DFT results

Calculations on La6RuPt (P21/m) with r²SCAN, from the Fermi surface yield a direction-averaged plasma frequency of 1.86 eV.
Calculations on Hf2PI2 (R-3m) with r²SCAN, from the Fermi surface yield a direction-averaged plasma frequency of 3.66 eV.
Calculations on HfCu2Si2 (I4/mmm) with r²SCAN, from the Fermi surface yield a direction-averaged plasma frequency of 3.19 eV.
With r²SCAN, from the Fermi surface, we obtain for LiMnSe2 (P-6m2) a direction-averaged plasma frequency of 3.23 eV.
Calculations on CaNi2B2 (I4/mmm) with r²SCAN, from the Fermi surface yield a direction-averaged plasma frequency of 5.26 eV.
Calculations on La3Pt4 (R-3) with r²SCAN, from the Fermi surface yield a direction-averaged plasma frequency of 2.38 eV.
With r²SCAN, from the Fermi surface, we obtain for ScTiCo6 (Fm-3m) a direction-averaged plasma frequency of 3.56 eV.
With r²SCAN, from the Fermi surface, we obtain for Ba3Ca2Ge3 (I-42m) a direction-averaged plasma frequency of 1.83 eV.
Calculations on BaMgGa (P4/nmm) with r²SCAN, from the Fermi surface yield a direction-averaged plasma frequency of 3.24 eV.
Calculations on BaSi3 (P21/m) with r²SCAN+rVV10, from the Fermi surface yield a direction-averaged plasma frequency of 3.23 eV.
Calculations on Pd3HgPbSe2 (R-3m) with r²SCAN, from the Fermi surface yield a direction-averaged plasma frequency of 3.04 eV.
Calculations on TcAs (P-62c) with r²SCAN, from the Fermi surface yield a direction-averaged plasma frequency of 1.90 eV.
Calculations on Cs2PdPb6 (P-62m) with r²SCAN+rVV10, from the Fermi surface yield a direction-averaged plasma frequency of 2.80 eV.
Calculations on PrPd2In7 (I4/mmm) with r²SCAN+rVV10, from the Fermi surface yield a direction-averaged plasma frequency of 5.22 eV.
With r²SCAN+rVV10, from the Fermi surface, we obtain for Sr3Tl2H2 (I4/mmm) a direction-averaged plasma frequency of 4.47 eV.
Calculations on AuThN (P4/nmm) with r²SCAN, from the Fermi surface yield a direction-averaged plasma frequency of 4.28 eV.
Calculations on Ti8In4BN3 (P-3m1) with r²SCAN+rVV10, from the Fermi surface yield a direction-averaged plasma frequency of 2.73 eV.
With r²SCAN, from the Fermi surface, we obtain for RhSn2 (Cmce) a direction-averaged plasma frequency of 3.79 eV.
Calculations on Cs3Pd2Ge2Br (Cmcm) with r²SCAN+rVV10, from the Fermi surface yield a direction-averaged plasma frequency of 2.51 eV.
Calculations on MoCoP (Pnma) with r²SCAN, from the Fermi surface yield a direction-averaged plasma frequency of 2.26 eV.
Calculations on BaCu6P2 (I4/mmm) with r²SCAN+rVV10, from the Fermi surface yield a direction-averaged plasma frequency of 4.65 eV.
With r²SCAN, from the Fermi surface, we obtain for K2Ag2Cd (R-3m) a direction-averaged plasma frequency of 4.76 eV.
With r²SCAN+rVV10, from the Fermi surface, we obtain for PtAu2Te6 (P-31m) a direction-averaged plasma frequency of 5.65 eV.
With r²SCAN, from the Fermi surface, we obtain for CoNi3N (Pm-3m) a direction-averaged plasma frequency of 4.06 eV.
Calculations on La2RuI (R-3m) with r²SCAN+rVV10, from the Fermi surface yield a direction-averaged plasma frequency of 3.08 eV.
Calculations on Re2C (P63/mmc) with r²SCAN, from the Fermi surface yield a direction-averaged plasma frequency of 6.25 eV.
Calculations on Li6PdPt2 (P6/mmm) with r²SCAN+rVV10, from the Fermi surface yield a direction-averaged plasma frequency of 5.90 eV.
With r²SCAN, from the Fermi surface, we obtain for Hf6OsBi2 (P-62m) a direction-averaged plasma frequency of 3.33 eV.
Calculations on Ni3B (Pnma) with r²SCAN, from the Fermi surface yield a direction-averaged plasma frequency of 3.49 eV.
Calculations on Ta2Ru3RhB4 (P1) with PBE, from the Fermi surface yield a direction-averaged plasma frequency of 1.82 eV.
With r²SCAN+rVV10, from the Fermi surface, we obtain for NaGe6As6 (C2/m) a direction-averaged plasma frequency of 2.44 eV.
With PBE, from the Fermi surface, we obtain for RuBe12 (I4/mmm) a direction-averaged plasma frequency of 4.28 eV.